Simulation summary

Crystal & Space group & System & Theory & Remark & Result \\
\hline
(100) WSi₂C₃ surface & Imm2 & 9.1 Å film & HSE06 & - & density of states within about 0.2 eV of the Fermi level 0.200 states/eV per atom \\
(010) Ni₅Si₂ surface & Cccm & 11.0 Å film & r²SCAN & - & density of states within about 0.2 eV of the Fermi level 0.658 states/eV per atom \\
Ti₂ZnGe₃ & Amm2 & - & HSE06 & - & density of states within about 0.2 eV of the Fermi level 0.393 states/eV per atom \\
BaMgAg & - & (001) film, about 9 Å thick (on the ordered crystal's own axes), with Sr for the outermost Ba & HSE06 & doubtful & density of states within about 0.2 eV of the Fermi level 0.540 states/eV per atom \\
Pd2Au3In2 & - & (100) film, about 9 Å thick (on the ordered crystal's own axes), with Ag for the outermost Pd & r²SCAN & doubtful & density of states within about 0.2 eV of the Fermi level 0.364 states/eV per atom \\
Au2Ag7Ga2 & C2/m & (110) surface, 9.3 Å film & HSE06 & - & density of states within about 0.2 eV of the Fermi level 0.281 states/eV per atom \\
In₃B₂PAs₄ & Imm2 & - & rev-vdW-DF2 & - & density of states within about 0.2 eV of the Fermi level 0.069 states/eV per atom \\
CoGa3 & P42/mnm & (100) surface, 15.5 Å film & PBEsol & - & density of states within about 0.2 eV of the Fermi level 0.487 states/eV per atom \\
Rh₄Co & I4/m & - & PBEsol & - & density of states within about 0.2 eV of the Fermi level 1.353 states/eV per atom; spin polarisation near the Fermi level -3.08 %; shear modulus (Hill average) 154.5 GPa; Young's modulus (Hill average) 389.4 GPa; elastic constant C11 450.1 GPa; elastic constant C12 166.7 GPa \\
ZrInAl2 & I-4m2 & (100) surface, 8.0 Å film & PBEsol & doubtful & density of states within about 0.2 eV of the Fermi level 0.572 states/eV per atom \\
LaPt₂PdSi₂ & P-3m1 & - & PBEsol & - & density of states within about 0.2 eV of the Fermi level 0.423 states/eV per atom; shear modulus (Hill average) 51.39 GPa; Young's modulus (Hill average) 138.4 GPa; elastic constant C11 258.1 GPa; elastic constant C12 141.3 GPa; elastic constant C13 102.2 GPa \\
(110) IrRhGe₄ surface & I4₁/amd & 6.2 Å film & LDA & - & density of states within about 0.2 eV of the Fermi level 0.503 states/eV per atom \\
(11-20) CaNiSi₂ surface & P6₃/mmc & 9.6 Å film & PBEsol & - & density of states within about 0.2 eV of the Fermi level 0.416 states/eV per atom \\
(110) V₃W₃N₄ surface & P4mm & 4.1 Å film & r²SCAN & - & density of states within about 0.2 eV of the Fermi level 0.526 states/eV per atom \\
(10-10) CoPdSb₂ surface & P-3m1 & 6.8 Å film & HISS & - & density of states within about 0.2 eV of the Fermi level 0.401 states/eV per atom \\
(10-10) La₃RhNi₂Sn₃ surface & P-62m & 19.2 Å film & BEEF-vdW & - & density of states within about 0.2 eV of the Fermi level 0.506 states/eV per atom \\
HfZrC & P3m1 & (11-20) surface, 4.9 Å film & r²SCAN & - & density of states within about 0.2 eV of the Fermi level 0.936 states/eV per atom \\
(110) ZrTaC surface & C2/m & 6.1 Å film & PBEsol & - & density of states within about 0.2 eV of the Fermi level 0.944 states/eV per atom \\
VRh3 & P63/mmc & (0001) surface, 12.8 Å film & HSE12 & - & density of states within about 0.2 eV of the Fermi level 0.582 states/eV per atom \\
(11-20) LaZnSi surface & P6₃/mmc & 8.3 Å film & HSE06 & - & density of states within about 0.2 eV of the Fermi level 0.514 states/eV per atom \\
RaMnSbF & P4/nmm & (101) surface, 8.2 Å film & HSE06 & not the ground state & density of states within about 0.2 eV of the Fermi level 0.186 states/eV per atom; spin polarisation near the Fermi level -74.27 %; largest spin moment on one atom 4.460 μB \\
(010) Mg₄La₂PtCu surface & Amm2 & 10.8 Å film & mBEEF & - & density of states within about 0.2 eV of the Fermi level 0.688 states/eV per atom \\
(010) Ba₃Ga₂Ge₂ surface & Immm & 12.4 Å film & HSEsol & - & density of states within about 0.2 eV of the Fermi level 0.432 states/eV per atom \\
V5Se4 & I4/m & (101) surface, 12.3 Å film & HSE06 & doubtful: the cells may differ in a second way, such as a distortion that only some of them made, so their differences needn't come from the stated change & density of states within about 0.2 eV of the Fermi level 0.277 states/eV per atom \\